crystal; symmetry; case; theory; remark; result
FeB-type titanium monosilicide; -; -; SevenNet-0 (machine-learned potential); -; cell volume per atom 14.9 Å³/atom
MnMg3Te4; P-4m2, tetragonal; -; revPBE; -; magnetization M 0.00 μ_B/atom
MoWN2; P3m1, trigonal; -0.75% biaxial strain in the (11-20) plane; DFT (PBE); -; "average DOS within approximately ±0.2 eV of the Fermi level 0.673 states/eV per atom; E_strained − E_unstrained 1.986 meV per atom; half-trace of the in-plane stress tensor (compression negative) -3.467 GPa"
ZrFe2SrO6; Imm2, orthorhombic; +0.5% biaxial strain in the (001) plane; MACE-MPA-0 (machine-learned potential); -; "E_strained − E_unstrained 0.413 meV per atom; half-trace of the in-plane stress tensor (compression negative) 1.101 GPa"
BiSe (bismuth monoselenide); P6_3/mmc, hexagonal; -; PBE+D4; -; "average DOS within approximately ±0.2 eV of the Fermi level 0.496 states/eV per atom; mean Fermi velocity ⟨vF⟩ 8.403 10⁵ m/s"
AlGa5N3Sb3; Pm, monoclinic; -; DFT-LDA; -; average DOS within approximately ±0.4 eV of the Fermi level 0.137 states/eV per atom
Cs2Te3; Cmc21; -; r2SCAN meta-GGA; -; average electron effective mass 0.43 m_e
Mn2MgSe3; Cmcm, orthorhombic; +3% biaxial strain in the (001) plane, other dimensions held; DFT (PBE); -; "average nearest-neighbor distance ⟨dNN⟩ 2.749 Å; d_min(Se–first shell) 2.734 Å; longest Se bond length in the first coordination shell 2.812 Å"
Sb4Bi3Br3; C2/m; at 4 GPa; DFT (PBE); -; "unit-cell parameter a 22.45 Å; cell parameter along the b axis 3.924 Å; cell parameter along the c axis 6.905 Å; density 7.464 g cm⁻³; average nearest-neighbor distance ⟨dNN⟩ 3.024 Å; d_min(Bi–first shell) 3.022 Å"
YScSi2O7; C2, monoclinic; on the lattice of ScInSi2O7; DFT (PBEsol); doubtful; hole effective mass mh* harmonically averaged over directions 2.908 m_e
Al3Pt2; P-3m1, trigonal; -2.4% biaxial strain in the (0001) plane; r2SCAN meta-GGA; -; minimum optical phonon frequency ω_min at the Γ point (imaginary modes negative) 119.5 cm-1
GeSi7; R3, rhombohedral; -0.5% biaxial strain in the (0001) plane; DFT (PBEsol); doubtful; average DOS within approximately ±0.2 eV of the Fermi level 0.122 states/eV per atom